Simulation summary

rhombohedral Sc2Pt3Al (R-3m, No. 166), neutral Sc on the Al site (ScAl), 24-atom cell, from the pure elements | HSE06 hybrid DFT (remark: doubtful: it includes the strain energy of another functional's geometry) | defect formation energy 0.85 eV
Cd2STe (Pmn21), neutral Cd vacancy (next to 3 S and 1 Te), 32-atom cell, from the pure elements | optB88-vdW (remark: doubtful: it includes the strain energy of another functional's geometry) | defect formation energy 2.75 eV
KCdSbCl6 (P312), neutral Sb interstitial, 27-atom cell, from the pure elements | HSE06 hybrid DFT | defect formation energy 1.98 eV
Ba6Ga5O (R-3c), neutral Ga vacancy (4-fold site), 24-atom cell, from the pure elements | r2SCAN meta-GGA | defect formation energy 1.94 eV
monoclinic Cd2Sn2AsSb3 (C2, No. 5), neutral Cd on the As site (CdAs), 32-atom cell, from the pure elements | DFT (PBEsol) | defect formation energy 1.12 eV
cubic IrRhZnSi (F-43m, No. 216), neutral Si on the Ir site (SiIr), 64-atom cell, from the pure elements | DFT (PBEsol) (remark: doubtful) | defect formation energy 2.29 eV
Nb8AsP7 (P1), neutral O interstitial, 32-atom cell, from the pure elements | r2SCAN meta-GGA | defect formation energy -1.48 eV
trigonal InAl3P2Sb2 (P3m1, No. 156), neutral In on the P site (InP) (next to 3 Al and 1 In), 32-atom cell, from the pure elements | r2SCAN meta-GGA (remark: doubtful) | defect formation energy 2.82 eV
tetragonal CsKIn2Pb2 (P4mm, No. 99), neutral K vacancy (VK), 24-atom cell, from the pure elements | HSE06 hybrid DFT (remark: doubtful: it includes the strain energy of another functional's geometry) | defect formation energy 1.17 eV
InGaAl2P4 (I-42m), neutral P vacancy, 40-atom cell, from the pure elements | r2SCAN+D4 (remark: doubtful: it includes the strain energy of another functional's geometry) | defect formation energy 4.14 eV
tetragonal SrRu2GeP (I4mm, No. 107), neutral O interstitial defect (O(i)), 25-atom cell, from the pure elements | optB88-vdW (remark: doubtful: it includes the strain energy of another functional's geometry) | defect formation energy -2.91 eV
orthorhombic LiB6C (Amm2, No. 38), neutral B vacancy (VB) (site 2 of 5), 64-atom cell, from the pure elements | PET-OMat-S+D3(BJ) (machine-learned potential) | defect formation energy 4.97 eV
monoclinic In4NP2As (Pm, No. 6), neutral As on the N site (AsN), 32-atom cell, from the pure elements | DFT-LDA (remark: doubtful: it includes the strain energy of another functional's geometry) | defect formation energy -1.56 eV
tetragonal Mg2PdBi (P4/mmm, No. 123), neutral Pd on the Bi site (PdBi), 32-atom cell, from the pure elements | r2SCAN meta-GGA (remark: doubtful) | defect formation energy -1.19 eV
rhombohedral YSc2GaN4 (R3m, No. 160), neutral Y on the Ga site (YGa) (site 2 of 2), 48-atom cell, from the pure elements | PET-OMAD-S (machine-learned potential) | defect formation energy -2.78 eV
tetragonal Mg2RuPt9 (P4/mmm, No. 123), neutral Mg vacancy (VMg), 24-atom cell, from the pure elements | r2SCAN meta-GGA | defect formation energy 3.23 eV
monoclinic Y2Se3 (C2/m, No. 12), neutral Se vacancy (VSe) (site 2 of 2), 30-atom cell, Se-rich | HSE06 hybrid DFT (remark: doubtful: it includes the strain energy of another functional's geometry) | defect formation energy 4.75 eV
orthorhombic TaNb5As3P3 (Imm2, No. 44), neutral P vacancy (VP) (site 1 of 3), 48-atom cell, from the pure elements | PET-OMat-S (machine-learned potential) | defect formation energy 4.13 eV
tetragonal LiCdPSe4 (I-4, No. 82), neutral P vacancy (VP), 35-atom cell, from the pure elements | HSE06 hybrid DFT (remark: doubtful: it includes the strain energy of another functional's geometry) | defect formation energy 2.82 eV
TiNi2Ga (P4/mmm), neutral Ga-on-Ni antisite, 32-atom cell, from the pure elements | DFT (PBEsol) | defect formation energy 0.77 eV
rhombohedral CoHfF6 (R-3, No. 148), neutral Hf vacancy (VHf), 32-atom cell, from the pure elements | r2SCAN meta-GGA (remark: doubtful: the cell isn't fully relaxed) | defect formation energy 15.44 eV
rhombohedral CdHg3Zn3Te7 (R3m, No. 160), neutral Hg on the Zn site (HgZn) (site 3 of 3), 42-atom cell, from the pure elements | PET-OMAD-S (machine-learned potential) | defect formation energy 0.45 eV
tetragonal VNi6Si (P4/mmm, No. 123), neutral Ni on the Si site (Ni(Si)), 32-atom cell, from the pure elements | r2SCAN+rVV10 (remark: doubtful: it includes the strain energy of another functional's geometry) | defect formation energy 1.59 eV
monoclinic MgCd2HgS4 (Pm, No. 6), neutral H interstitial defect (H(i)), 32-atom cell, from the pure elements | r2SCAN+D4 | defect formation energy 1.56 eV
trigonal ordered PtS0.75Te1.25 (P3m1, No. 156), neutral Pt vacancy (VPt) (site 4 of 4), 36-atom cell, from the pure elements | PET-OMat-S (machine-learned potential) (remark: doubtful: it includes the strain energy of another functional's geometry) | defect formation energy 2.96 eV
tetragonal Cd2Hg5Te7 (I-4m2, No. 119), neutral Hg vacancy (VHg) (site 3 of 3), 28-atom cell, from the pure elements | r2SCAN+D4 (remark: doubtful: it includes the strain energy of another functional's geometry) | defect formation energy 1.88 eV
orthorhombic ScNi3B2 (Imma, No. 74), neutral Ni on the Sc site (NiSc), 36-atom cell, from the pure elements | HSE06 hybrid DFT (remark: doubtful: it includes the strain energy of another functional's geometry) | defect formation energy 1.69 eV
rhombohedral ordered In0.8Ga0.2N (R3m, No. 160), neutral N vacancy (VN) (site 3 of 5), 30-atom cell, from the pure elements | DFT (PBEsol) | defect formation energy 1.37 eV
monoclinic K2ZnTe2 (C2/c, No. 15), neutral Te on the Zn site (TeZn), 30-atom cell, from the pure elements | DFT (PBEsol) | defect formation energy 2.02 eV
NbMo7 (R-3m), neutral Mo-on-Nb antisite, 32-atom cell, Mo-rich | r2SCAN meta-GGA | defect formation energy -0.04 eV
monoclinic ordered W0.75Mo0.25O2 (Cm, No. 8), neutral W vacancy (VW) (site 3 of 3), 36-atom cell, from the pure elements | AM05 (remark: doubtful: it includes the strain energy of another functional's geometry) | defect formation energy 0.56 eV
trigonal TaNb2SiC4 (P3m1, No. 156), neutral Ta on the Si site (TaSi), 32-atom cell, from the pure elements | HSE06 hybrid DFT (remark: doubtful: it includes the strain energy of another functional's geometry) | defect formation energy -0.54 eV